Crystal & Case & Method & Remark & Result \\
\hline
fluorinated monoclinic HfO$_2$(-111) at a coverage of 18.3 F nm⁻² & one impact of a neutral 35 eV Ar atom, normal incidence, impact parameters 1.14 Å to F (1.0 Å above the surface) and 1.30 Å to Hf (0.5 Å below), slab at 0 K, depth measured from the topmost host atom, positive inward & r²SCAN molecular dynamics & one trajectory, not a mean & projectile depth at 29 fs -0.83 Å; projectile depth at 39.8 fs -0.26 Å; projectile depth at 78.3 fs -0.39 Å; projectile depth at 107.6 fs -1.56 Å; projectile depth at 121.3 fs -2.19 Å; projectile depth at 148.2 fs -3.45 Å \\
p(2×2) asymmetric-dimer model of clean Si(100) & one impact of a neutral 12 eV He atom, incident along the normal, aimed at a point 0.1 Å from the middle of the widest gap between the top atoms, on a line that passes 2.00 Å from Si 1.4 Å below the top and 0.10 Å from Si 2.7 Å below the top, slab at 0 K, depths below the host's highest atom, negative above it & r²SCAN molecular dynamics & one trajectory, not a mean & projectile depth at 19.4 fs 1.15 Å; projectile depth at 23 fs 0.57 Å; projectile depth at 26.4 fs 0.00 Å; projectile depth at 29.8 fs -0.58 Å; projectile depth at 33.2 fs -1.15 Å; projectile depth at 36.5 fs -1.73 Å \\
clean (111) surface of platinum & one impact of a neutral 6.8 eV Xe atom, target at 0 K, bombarded at 45° to the normal, line of incidence 1.61 and 1.20 Å from two Pt atoms in the top surface plane, depth zero at the highest host atom, negative on the vacuum side & r²SCAN molecular dynamics & one trajectory, not a mean & projectile depth at 1.3 fs -4.27 Å; projectile depth at 24 fs -3.76 Å; projectile depth at 44.4 fs -3.30 Å; projectile depth at 64.8 fs -2.83 Å; projectile depth at 85.6 fs -2.39 Å; projectile depth at 103.6 fs -2.08 Å \\
bare W(100) & one impact of a neutral 8 eV He atom, incident along the normal, on a line that passes 0.19 Å from W 1.5 Å below the top and 0.21 Å from W 4.7 Å below the top, slab at 0 K, depths below the host's highest atom, negative above it & r²SCAN molecular dynamics & one trajectory, not a mean & projectile depth at 0.7 fs -2.82 Å; projectile depth at 4 fs -2.17 Å; projectile depth at 7.4 fs -1.52 Å; projectile depth at 11.1 fs -0.88 Å; projectile depth at 15.3 fs -0.24 Å; projectile depth at 20.1 fs 0.22 Å \\